LuNbO4 (lutetium orthoniobate) (P2/c); r²SCAN; rms displacement along one axis at 298 K (Lu): 0.063 Å; rms displacement along one axis at 298 K (Nb): 0.058 Å; rms displacement along one axis at 298 K (O): 0.077 Å
CaGe(BO3)2 (R-3); r²SCAN; rms displacement along one axis at 298 K (Ca): 0.079 Å; rms displacement along one axis at 298 K (Ge): 0.058 Å; rms displacement along one axis at 298 K (B): 0.067 Å; rms displacement along one axis at 298 K (O): 0.075 Å
ZnP2 (zinc diphosphide) (Pna2_1); r²SCAN; rms displacement along one axis at 298 K (Zn): 0.091 Å; rms displacement along one axis at 298 K (P): 0.079 Å
ZnSi64 (P-43m); r²SCAN; rms displacement along one axis at 298 K (Zn): 0.100 Å; rms displacement along one axis at 298 K (Si): 0.077 Å
Ca3Ir4Si4 (I-43m); r²SCAN; rms displacement along one axis at 298 K (Ca): 0.124 Å; rms displacement along one axis at 298 K (Ir): 0.064 Å; rms displacement along one axis at 298 K (Si): 0.075 Å
Cs2Al2O(PO4)2 (P-1); r²SCAN; rms displacement along one axis at 298 K (Cs): 0.150 Å; rms displacement along one axis at 298 K (Al): 0.101 Å; rms displacement along one axis at 298 K (P): 0.100 Å; rms displacement along one axis at 298 K (O): 0.139 Å
Zn3InGaO6 (R3m); r²SCAN; rms displacement along one axis at 298 K (Zn): 0.081 Å; rms displacement along one axis at 298 K (In): 0.068 Å; rms displacement along one axis at 298 K (Ga): 0.066 Å; rms displacement along one axis at 298 K (O): 0.077 Å
BaSO4-type sodium tetrahydridoborate; r²SCAN; rms displacement along one axis at 298 K (Na): 0.168 Å; rms displacement along one axis at 298 K (B): 0.145 Å; rms displacement along one axis at 298 K (H): 0.224 Å
KCeS2 (R-3m); r²SCAN+rVV10; rms displacement along one axis at 298 K (K): 0.122 Å; rms displacement along one axis at 298 K (Ce): 0.086 Å; rms displacement along one axis at 298 K (S): 0.096 Å
Cs3Mo2Cl9 (P63/mmc); r²SCAN+U+rVV10; rms displacement along one axis at 298 K (Cs): 0.158 Å; rms displacement along one axis at 298 K (Mo): 0.124 Å; rms displacement along one axis at 298 K (Cl): 0.151 Å
ZnSnSbAs (Cc); r²SCAN+rVV10; rms displacement along one axis at 298 K (Zn): 0.120 Å; rms displacement along one axis at 298 K (Sn): 0.105 Å; rms displacement along one axis at 298 K (Sb): 0.105 Å; rms displacement along one axis at 298 K (As): 0.103 Å
Mn2SnS6 (C2/m); r²SCAN+rVV10; rms displacement along one axis at 298 K (Mn): 0.089 Å; rms displacement along one axis at 298 K (Sn): 0.101 Å; rms displacement along one axis at 298 K (S): 0.096 Å
Ni3Cu (Pm-3m); r²SCAN; rms displacement along one axis at 298 K (Ni): 0.067 Å; rms displacement along one axis at 298 K (Cu): 0.066 Å
K2Sc2SnS6 (C2/m); r²SCAN+rVV10; rms displacement along one axis at 298 K (K): 0.135 Å; rms displacement along one axis at 298 K (Sc): 0.098 Å; rms displacement along one axis at 298 K (Sn): 0.093 Å; rms displacement along one axis at 298 K (S): 0.097 Å
Pu2Pd2In (P4/mbm); r²SCAN; rms displacement along one axis at 298 K (Pu): 0.095 Å; rms displacement along one axis at 298 K (Pd): 0.108 Å; rms displacement along one axis at 298 K (In): 0.107 Å
Na3Gd(BO3)2 (P2_1/c); r²SCAN; rms displacement along one axis at 298 K (Na): 0.125 Å; rms displacement along one axis at 298 K (Gd): 0.074 Å; rms displacement along one axis at 298 K (B): 0.088 Å; rms displacement along one axis at 298 K (O): 0.110 Å
CaRhF6 (R-3); r²SCAN; rms displacement along one axis at 298 K (Ca): 0.141 Å; rms displacement along one axis at 298 K (Rh): 0.119 Å; rms displacement along one axis at 298 K (F): 0.167 Å
Fr2Ti2O5 (C2/m); r²SCAN+U; rms displacement along one axis at 298 K (Fr): 0.120 Å; rms displacement along one axis at 298 K (Ti): 0.077 Å; rms displacement along one axis at 298 K (O): 0.109 Å
hexagonal TlNiF3; r²SCAN+U; rms displacement along one axis at 298 K (Tl): 0.126 Å; rms displacement along one axis at 298 K (Ni): 0.080 Å; rms displacement along one axis at 298 K (F): 0.115 Å
Ba2Ag2NpS5 (C2/m); r²SCAN+rVV10; rms displacement along one axis at 298 K (Ag): 0.131 Å; rms displacement along one axis at 298 K (Ba): 0.105 Å; rms displacement along one axis at 298 K (Np): 0.084 Å; rms displacement along one axis at 298 K (S): 0.102 Å
PrEr3S6 (P2_1/m); r²SCAN; rms displacement along one axis at 298 K (Pr): 0.080 Å; rms displacement along one axis at 298 K (Er): 0.084 Å; rms displacement along one axis at 298 K (S): 0.085 Å
Cu3VTeS3 (R3m); r²SCAN; rms displacement along one axis at 298 K (Cu): 0.111 Å; rms displacement along one axis at 298 K (V): 0.079 Å; rms displacement along one axis at 298 K (Te): 0.096 Å; rms displacement along one axis at 298 K (S): 0.095 Å
NaCoF3 (Cmcm); r²SCAN+U; rms displacement along one axis at 298 K (Na): 0.126 Å; rms displacement along one axis at 298 K (Co): 0.086 Å; rms displacement along one axis at 298 K (F): 0.105 Å
K3AsSe3 (P2_13); r²SCAN+rVV10; rms displacement along one axis at 298 K (K): 0.168 Å; rms displacement along one axis at 298 K (As): 0.154 Å; rms displacement along one axis at 298 K (Se): 0.156 Å